First-principles data

α-cristobalite SiO2(101) with 4.9 single silanols per nm², band of the symmetric C-H stretch of CH3 bonded to N (6 modes per cell) at the reacting site after the step Al-O-H* + Hf(NMe2)4 → Al-O-Hf(NMe2)3* + HNMe2 (earlier: AlMe3 monomer binds at O-H and loses Me as CH4, then H2O replaces the grafted group's Me with OH, releasing CH4 (twice)), 1.6 nm² cell; r²SCAN+rVV10 (remark: such values missed their lab check in r2SCAN+rVV10; the product may have lower forms); harmonic vibrational frequency (intensity-weighted average): 2939 cm⁻¹; fundamental frequency in the Morse oscillator model: 2809 cm⁻¹; ω$_{harm}$ (D in place of H): 2110 cm⁻¹